{"formula": "cesium barium cadmium sulfide (Cs₂BaCd₂S₄)", "sg": "#12", "xc": "r2SCAN+rVV10", "5p-projected electron count per Cs site in the occupied bands": 6.0, "mean energy of the filled cesium 5p states measured from the valence band edge [eV]": -7.90, "5p-projected electron count per Ba site in the occupied bands": 6.0, "mean energy of the filled barium 5p states measured from the valence band edge [eV]": -11.72, "4d-projected electron count per Cd site in the occupied bands": 10, "mean energy of the filled cadmium 4d states measured from the valence band edge [eV]": -7.77}
{"formula": "SrPd2InSn", "sg": "P4/nmm", "xc": "r²SCAN", "5s-projected electron count per Sn site in the occupied bands": 1.5, "occupied Sn 5s band centre relative to E_F [eV]": -7.63, "5p-projected electron count per Sn site in the occupied bands": 3.0, "occupied Sn 5p band centre relative to E_F [eV]": -2.75}
{"formula": "Sr₃Mg₆In₅ intermetallic", "sg": "#71", "xc": "r²SCAN", "5s-projected electron count per In site in the occupied bands": 1.5, "occupied In 5s band centre relative to E_F [eV]": -5.60, "5p-projected electron count per In site in the occupied bands": 3.4, "occupied In 5p band centre relative to E_F [eV]": -1.80}
{"formula": "Rb₂Na₂SI₂", "sg": "#139", "xc": "r2SCAN+rVV10", "4p-projected electron count per Rb site in the occupied bands": 6.0, "mean energy of the filled rubidium 4p states measured from the valence band edge [eV]": -10.72, "3p-projected electron count per S site in the occupied bands": 5.4, "mean energy of the filled sulfur 3p states measured from the valence band edge [eV]": -0.31, "5p-projected electron count per I site in the occupied bands": 5.7, "mean energy of the filled iodine 5p states measured from the valence band edge [eV]": -2.02}
{"formula": "Rb2SiSe4", "sg": "C2/m", "xc": "r2SCAN+rVV10", "4p-projected electron count per Rb site in the occupied bands": 6.0, "mean energy of the filled rubidium 4p states measured from the valence band edge [eV]": -10.39, "3p-projected electron count per Si site in the occupied bands": 2.3, "4p-projected electron count per Se site in the occupied bands": 4.6, "mean energy of the filled selenium 4p states measured from the valence band edge [eV]": -1.94}
{"formula": "CaLa2YTe4", "sg": "P2/m", "xc": "r2SCAN+rVV10", "5d-projected electron count per La site in the occupied bands": 2.3, "4f-projected electron count per La site in the occupied bands": 0.2, "occupied La 4f band centre relative to E_F [eV]": -2.14, "4d-projected electron count per Y site in the occupied bands": 2.2, "5s-projected electron count per Te site in the occupied bands": 1.6, "occupied Te 5s band centre relative to E_F [eV]": -12.45}
{"formula": "Zr₄InSbN₂", "sg": "#187", "xc": "r²SCAN", "4d-projected electron count per Zr site in the occupied bands": 2.8, "occupied Zr 4d band centre relative to E_F [eV]": -2.97, "5s-projected electron count per In site in the occupied bands": 1.2, "occupied In 5s band centre relative to E_F [eV]": -5.66, "5p-projected electron count per In site in the occupied bands": 2.2, "occupied In 5p band centre relative to E_F [eV]": -2.60}
{"formula": "Li2TlRhF6", "sg": "C2/c", "xc": "r²SCAN", "2p-projected electron count per F site in the occupied bands": 5.6, "mean energy of the filled fluorine 2p states measured from the valence band edge [eV]": -4.32}
{"formula": "zirconium chromium arsenide (ZrCrAs)", "sg": "#189", "xc": "r²SCAN", "4d-projected electron count per Zr site in the occupied bands": 3.3, "occupied Zr 4d band centre relative to E_F [eV]": -2.46, "3d-projected electron count per Cr site in the occupied bands": 5.1, "occupied Cr 3d band centre relative to E_F [eV]": -1.94, "4s-projected electron count per As site in the occupied bands": 1.5, "occupied As 4s band centre relative to E_F [eV]": -12.30}
{"formula": "CeIrSn intermetallic", "sg": "#189", "xc": "r²SCAN", "5s-projected electron count per Sn site in the occupied bands": 1.3, "occupied Sn 5s band centre relative to E_F [eV]": -7.83, "5p-projected electron count per Sn site in the occupied bands": 2.6, "occupied Sn 5p band centre relative to E_F [eV]": -3.02}
{"formula": "CaCu4As2", "sg": "P42/mnm", "xc": "r²SCAN", "3d-projected electron count per Cu site in the occupied bands": 9.8, "occupied Cu 3d band centre relative to E_F [eV]": -3.28, "4s-projected electron count per As site in the occupied bands": 1.7, "occupied As 4s band centre relative to E_F [eV]": -11.80, "4p-projected electron count per As site in the occupied bands": 4.5, "occupied As 4p band centre relative to E_F [eV]": -3.83}
{"formula": "rubidium copper mercury chloride (RbCuHgCl₄)", "sg": "#11", "xc": "r2SCAN+rVV10", "3p-projected electron count per Cl site in the occupied bands": 5.6, "mean energy of the filled chlorine 3p states measured from the valence band edge [eV]": -2.65}
{"formula": "NiRh₂Cu intermetallic", "sg": "#119", "xc": "r²SCAN", "3d-projected electron count per Ni site in the occupied bands": 8.8, "occupied Ni 3d band centre relative to E_F [eV]": -1.82, "4d-projected electron count per Rh site in the occupied bands": 8.3, "occupied Rh 4d band centre relative to E_F [eV]": -3.01, "3d-projected electron count per Cu site in the occupied bands": 9.7, "occupied Cu 3d band centre relative to E_F [eV]": -2.77}
{"formula": "HfPdGa", "sg": "P-62c", "xc": "r²SCAN", "4p-projected electron count per Ga site in the occupied bands": 2.4, "occupied Ga 4p band centre relative to E_F [eV]": -3.04}
{"formula": "iron vanadium chloride (Fe₂VCl₈)", "sg": "#12", "xc": "r2SCAN+U+rVV10", "3d-projected electron count per Fe site in the occupied bands": 5.9, "mean energy of the filled iron 3d states measured from the valence band edge [eV]": -6.37, "3d-projected electron count per V site in the occupied bands": 3.6, "mean energy of the filled vanadium 3d states measured from the valence band edge [eV]": -1.28, "3p-projected electron count per Cl site in the occupied bands": 5.5, "mean energy of the filled chlorine 3p states measured from the valence band edge [eV]": -3.10}
{"formula": "Sc8Ni2Zn", "sg": "C2/m", "xc": "r²SCAN", "3d-projected electron count per Sc site in the occupied bands": 1.9, "occupied Sc 3d band centre relative to E_F [eV]": -1.26, "3d-projected electron count per Ni site in the occupied bands": 8.9, "occupied Ni 3d band centre relative to E_F [eV]": -2.36, "3d-projected electron count per Zn site in the occupied bands": 9.9, "occupied Zn 3d band centre relative to E_F [eV]": -6.93}
{"formula": "C₁₂H₁₄N₂S₆", "sg": "#2", "xc": "r2SCAN+rVV10", "2p-projected electron count per C site in the occupied bands": 2.7, "mean energy of the filled carbon 2p states measured from the valence band edge [eV]": -5.35, "1s-projected electron count per H site in the occupied bands": 0.7, "mean energy of the filled hydrogen 1s states measured from the valence band edge [eV]": -5.16, "2p-projected electron count per N site in the occupied bands": 3.0, "mean energy of the filled nitrogen 2p states measured from the valence band edge [eV]": -6.55}
{"formula": "YPd₂Bi intermetallic", "sg": "#59", "xc": "r²SCAN", "6p-projected electron count per Bi site in the occupied bands": 3.5, "occupied Bi 6p band centre relative to E_F [eV]": -3.61}
{"formula": "barium praseodymium indium oxide (BaPr₂In₂O₇)", "sg": "#136", "xc": "r²SCAN", "5p-projected electron count per In site in the occupied bands": 0.7, "mean energy of the filled indium 5p states measured from the valence band edge [eV]": -2.93, "2p-projected electron count per O site in the occupied bands": 5.0, "mean energy of the filled oxygen 2p states measured from the valence band edge [eV]": -1.63}
{"formula": "Ba₇Pd₂In₂ intermetallic", "sg": "#65", "xc": "r²SCAN", "5p-projected electron count per In site in the occupied bands": 3.0, "occupied In 5p band centre relative to E_F [eV]": -1.06}
{"formula": "Eu(SO4)F", "sg": "Pnma", "xc": "r²SCAN", "5d-projected electron count per Eu site in the occupied bands": 1.1, "mean energy of the filled europium 5d states measured from the valence band edge [eV]": -3.78, "4f-projected electron count per Eu site in the occupied bands": 6.1, "mean energy of the filled europium 4f states measured from the valence band edge [eV]": -0.90, "3p-projected electron count per S site in the occupied bands": 1.2, "mean energy of the filled sulfur 3p states measured from the valence band edge [eV]": -6.15}
{"formula": "bismuth indium chloride (BiInCl₆)", "sg": "#5", "xc": "r2SCAN+rVV10", "3p-projected electron count per Cl site in the occupied bands": 5.4, "mean energy of the filled chlorine 3p states measured from the valence band edge [eV]": -1.71}
{"formula": "CaNi₃Al₂ intermetallic", "sg": "#191", "xc": "r²SCAN", "3d-projected electron count per Ni site in the occupied bands": 9.0, "occupied Ni 3d band centre relative to E_F [eV]": -1.89, "3p-projected electron count per Al site in the occupied bands": 2.5, "occupied Al 3p band centre relative to E_F [eV]": -3.27}
{"formula": "LaYRhGa intermetallic", "sg": "#38", "xc": "r²SCAN", "5d-projected electron count per La site in the occupied bands": 2.2, "occupied La 5d band centre relative to E_F [eV]": -2.02, "4f-projected electron count per La site in the occupied bands": 0.2, "occupied La 4f band centre relative to E_F [eV]": -1.79, "4d-projected electron count per Y site in the occupied bands": 1.8, "occupied Y 4d band centre relative to E_F [eV]": -1.88}
{"formula": "AgPb₄O₄Cl", "sg": "#85", "xc": "r2SCAN+rVV10", "2p-projected electron count per O site in the occupied bands": 4.9, "mean energy of the filled oxygen 2p states measured from the valence band edge [eV]": -2.46, "3p-projected electron count per Cl site in the occupied bands": 5.5, "mean energy of the filled chlorine 3p states measured from the valence band edge [eV]": -2.72}
{"formula": "thallium cerium copper chloride (TlCeCu₂Cl₈)", "sg": "#65", "xc": "r2SCAN+U", "3d-projected electron count per Cu site in the occupied bands": 9.5, "mean energy of the filled copper 3d states measured from the valence band edge [eV]": -1.42, "3p-projected electron count per Cl site in the occupied bands": 5.4, "mean energy of the filled chlorine 3p states measured from the valence band edge [eV]": -2.45}
{"formula": "La3RhPd2In2Sn", "sg": "Amm2", "xc": "r²SCAN", "4d-projected electron count per Pd site in the occupied bands": 9.2, "occupied Pd 4d band centre relative to E_F [eV]": -3.29, "5s-projected electron count per In site in the occupied bands": 1.1, "occupied In 5s band centre relative to E_F [eV]": -5.52, "5p-projected electron count per In site in the occupied bands": 2.0, "occupied In 5p band centre relative to E_F [eV]": -2.16}
{"formula": "silver lead iridium oxide (AgPb₂IrO₆)", "sg": "#146", "xc": "r²SCAN", "5d-projected electron count per Ir site in the occupied bands": 6.3, "occupied Ir 5d band centre relative to E_F [eV]": -4.56, "2p-projected electron count per O site in the occupied bands": 4.9, "occupied O 2p band centre relative to E_F [eV]": -3.87}
{"formula": "nickel silicide (Ni₅Si₃)", "sg": "#193", "xc": "r²SCAN", "3d-projected electron count per Ni site in the occupied bands": 8.9, "occupied Ni 3d band centre relative to E_F [eV]": -2.64, "3p-projected electron count per Si site in the occupied bands": 3.1, "occupied Si 3p band centre relative to E_F [eV]": -5.25}
{"formula": "barium strontium tin nitride (BaSr₂SnN)", "sg": "#123", "xc": "r2SCAN+rVV10", "2p-projected electron count per N site in the occupied bands": 4.7, "occupied N 2p band centre relative to E_F [eV]": -1.42}
{"formula": "CuInGa2", "sg": "Cmcm", "xc": "r²SCAN", "3d-projected electron count per Cu site in the occupied bands": 9.7, "occupied Cu 3d band centre relative to E_F [eV]": -3.83, "5s-projected electron count per In site in the occupied bands": 1.2, "occupied In 5s band centre relative to E_F [eV]": -4.82, "5p-projected electron count per In site in the occupied bands": 1.7, "occupied In 5p band centre relative to E_F [eV]": -4.57}
{"formula": "Y₄RhGa₃ intermetallic", "sg": "#25", "xc": "r²SCAN", "4d-projected electron count per Y site in the occupied bands": 1.9, "occupied Y 4d band centre relative to E_F [eV]": -1.74, "4d-projected electron count per Rh site in the occupied bands": 8.4, "occupied Rh 4d band centre relative to E_F [eV]": -2.47, "4s-projected electron count per Ga site in the occupied bands": 1.1, "occupied Ga 4s band centre relative to E_F [eV]": -6.39}